Q: What does r2SCAN+rVV10 give for the etch step (*Si)2(*SiCl)SiCl + HCl(g) → (*Si)2SiCl2 + *SiHCl (HCl breaking the Si-Si dimer bond; biaxially strained by -2%) on Si(100)-(2×1), with one Cl on each dimer atom (1.14 nm² cell)?
A: The length of the new silicon–chlorine bond in the reaction product is 2.07 angstrom and the length of the new silicon–hydrogen bond in the reaction product is 1.51 angstrom.